DFT results

Calculations on the reaction GeH3SiH3(g) → GeH3* + SiH3* (dissociative adsorption) at the two atoms of one dimer (bare Si and bare Si) on otherwise H-passivated Si(001)-(2 × 1) surface (2.36 nm² supercell) with r²SCAN+rVV10 yield a change in the cell's outward dipole (at the transition state, from the surface before the step) of -0.02 e Å, a Hirshfeld charge of the reacting Ge atom (at the transition state) of 0.15 e and a change in the cell's outward dipole (with the products adsorbed, from the surface before the step) of 0.05 e Å.

With r²SCAN+rVV10, we obtain for the etch step (*Si)GeF3 + HF(g) + H2O(g) → *SiH + GeF4(g) + H2O(g) (HF breaking the last Ge-Si back bond, with H2O as the proton's relay; once the site has reacted with 2 HF) on Si<sub>0.5</sub>Ge<sub>0.5</sub>(100)-2×1 with one H saturating the dangling bond of each dimer atom (Ge center with bond distances of 1.73, 1.75 and 1.75 Å to F and 2.39 Å to Si before reaction, 2.39 Å bond cleaved, 1.22 nm² simulation cell) (remark: may include the relief of strain in an etched pit; one random arrangement of the alloy) a change in the cell's outward dipole (after the step, with any gaseous product gone, from the surface before the step) of 0.39 e Å.